Simulation summary

1. Ir7Er3SrSi7 in P4/nmm: DFT-r2SCAN crystallographic density D_x 11.23 g/cm3, Fermi-level density of states 0.335 per eV per atom
2. monoclinic MoY2O6: DFT-r2SCAN crystallographic density D_x 5.35 g/cm3, energy above the convex hull of competing phases -42 meV per atom, cohesive energy per atom 6.64 eV atom⁻¹
3. periclase (MgO): DFT-r2SCAN crystallographic density D_x 3.60 g/cm3, energy above the convex hull of competing phases -1570 meV per atom, cohesive energy per atom 5.25 eV atom⁻¹; vs lab value: density 3.581 g/cm³ (halite structure, calculated from X-ray cell), cohesive energy 1000 kJ/mol (not a direct heat of vaporisation)
4. perovskite HfBaS3: DFT-r2SCAN crystallographic density D_x 5.55 g/cm3, energy above the convex hull of competing phases -23 meV per atom, cohesive energy per atom 5.59 eV atom⁻¹
5. AlGaTa3Ti4C6 in P2/m: DFT-r2SCAN crystallographic density D_x 8.41 g/cm3, energy above the convex hull of competing phases 42 meV per atom, cohesive energy per atom 7.10 eV atom⁻¹, Fermi-level density of states 0.34 per eV per atom
6. Sc5Se6S2 in Immm: r2SCAN+rVV10 crystallographic density D_x 4.18 g/cm3, energy above the convex hull of competing phases 76 meV per atom, cohesive energy per atom 5.23 eV atom⁻¹
7. La3Ca2Ge3 in P6_3/mcm: DFT-PBEsol crystallographic density D_x 5.27 g/cm3, energy above the convex hull of competing phases 10 meV per atom, Fermi-level density of states 0.42 per eV per atom
8. Nb3YKCl13 in P3: r2SCAN+rVV10 crystallographic density D_x 3.22 g/cm3, energy above the convex hull of competing phases 12 meV per atom, cohesive energy per atom 4.33 eV atom⁻¹
9. GaY5S4 in Cmcm: DFT-PBEsol crystallographic density D_x 5.11 g/cm3, energy above the convex hull of competing phases 11 meV per atom, Fermi-level density of states 0.53 per eV per atom
10. Ti3N4 in Pm-3m: r2SCAN+rVV10 crystallographic density D_x 4.69 g/cm3, energy above the convex hull of competing phases 286 meV per atom, cohesive energy per atom 6.34 eV atom⁻¹, Fermi-level density of states 0.34 per eV per atom
11. Ag3NaO4 in Pmmm: DFT-r2SCAN crystallographic density D_x 6.41 g/cm3, energy above the convex hull of competing phases 55 meV per atom, cohesive energy per atom 3.09 eV atom⁻¹, Fermi-level density of states 0.36 per eV per atom
12. InZr2C in R-3m: DFT-r2SCAN crystallographic density D_x 6.99 g/cm3, energy above the convex hull of competing phases 21 meV per atom, cohesive energy per atom 6.15 eV atom⁻¹, Fermi-level density of states 0.27 per eV per atom; vs lab value: InZr2C (P63/mmc): density 7.1 g/cm³
13. HfIn30MnO48 in R-3: DFT-r2SCAN crystallographic density D_x 7.06 g/cm3, energy above the convex hull of competing phases 13 meV per atom, cohesive energy per atom 4.64 eV atom⁻¹, Fermi-level density of states 0.07 per eV per atom
14. PtSrSi in P2_13: r2SCAN+rVV10 crystallographic density D_x 7.56 g/cm3, energy above the convex hull of competing phases -151 meV per atom, cohesive energy per atom 5.37 eV atom⁻¹, Fermi-level density of states 0.17 per eV per atom
15. PtLa in P6_3/mmc: DFT-PBEsol crystallographic density D_x 10.80 g/cm3, energy above the convex hull of competing phases 49 meV per atom, Fermi-level density of states 0.57 per eV per atom
16. Zr26Ca2Na8N39 in P1: DFT-r2SCAN crystallographic density D_x 5.22 g/cm3, energy above the convex hull of competing phases 39 meV per atom, cohesive energy per atom 6.26 eV atom⁻¹, Fermi-level density of states 0.21 per eV per atom
17. MgNa2SiS4 in I-42m: r2SCAN+rVV10 crystallographic density D_x 2.39 g/cm3, energy above the convex hull of competing phases 35 meV per atom, cohesive energy per atom 3.93 eV atom⁻¹
18. LaCuSb2 in P4/nmm: DFT-PBEsol crystallographic density D_x 7.72 g/cm3, energy above the convex hull of competing phases -20 meV per atom, Fermi-level density of states 0.34 per eV per atom
19. MoK3F6 in Ia-3: DFT-r2SCAN crystallographic density D_x 2.90 g/cm3, energy above the convex hull of competing phases 39 meV per atom, cohesive energy per atom 4.23 eV atom⁻¹; vs lab value: MoK3F6 ((NH4)3FeF6 type, Fm-3m): density 3.23 g/cm³
20. VO4BFH in P-1: r2SCAN+U+rVV10 crystallographic density D_x 2.62 g/cm3, energy above the convex hull of competing phases 98 meV per atom
21. Ge2MoN4 in P-6m2: DFT-r2SCAN crystallographic density D_x 6.08 g/cm3, energy above the convex hull of competing phases -49 meV per atom, cohesive energy per atom 4.99 eV atom⁻¹
22. Ba23GeSb8B8O24 in P3m1: DFT-r2SCAN crystallographic density D_x 4.88 g/cm3, energy above the convex hull of competing phases 26 meV per atom, cohesive energy per atom 5.43 eV atom⁻¹
23. wurtzite BeO in P6_3mc: r2SCAN+U crystallographic density D_x 3.03 g/cm3; vs lab value: density 3000 kg/m³ (300 K)
24. Be4Au3Pd2Rh in Amm2: SCAN crystallographic density D_x 12.73 g/cm3, Fermi-level density of states 0.20 per eV per atom
25. Pt2Ni3Co in C2/m: DFT-r2SCAN crystallographic density D_x 13.85 g/cm3, energy above the convex hull of competing phases 45 meV per atom, cohesive energy per atom 5.05 eV atom⁻¹, Fermi-level density of states 0.82 per eV per atom
26. Ti2YCeLa2O10 in Pm: DFT-PBEsol crystallographic density D_x 5.48 g/cm3, Fermi-level density of states 0.38 per eV per atom
27. Mg2In4Te5 in P-6m2: r2SCAN+rVV10 crystallographic density D_x 5.48 g/cm3, cohesive energy per atom 2.98 eV atom⁻¹, Fermi-level density of states 0.059 per eV per atom
28. NbCu2Si in Cmcm: DFT (LDA) crystallographic density D_x 8.03 g/cm3, energy above the convex hull of competing phases 28 meV per atom, Fermi-level density of states 0.36 per eV per atom
29. Ag3Mg2La3LiAs6 in P1: DFT-r2SCAN crystallographic density D_x 5.84 g/cm3, energy above the convex hull of competing phases 42 meV per atom, cohesive energy per atom 3.82 eV atom⁻¹, Fermi-level density of states 0.36 per eV per atom
30. Ga16Co7Sc in P1: DFT-r2SCAN crystallographic density D_x 7.24 g/cm3, energy above the convex hull of competing phases 97 meV per atom, cohesive energy per atom 3.61 eV atom⁻¹, Fermi-level density of states 0.40 per eV per atom
31. RhFe6NiSr8O24 in P4/mmm: DFT-r2SCAN crystallographic density D_x 5.79 g/cm3, energy above the convex hull of competing phases 13 meV per atom, cohesive energy per atom 5.19 eV atom⁻¹, Fermi-level density of states 0.08 per eV per atom
32. Ti10ScCuO22 in C2/m: r2SCAN+U crystallographic density D_x 3.98 g/cm3, energy above the convex hull of competing phases 29 meV per atom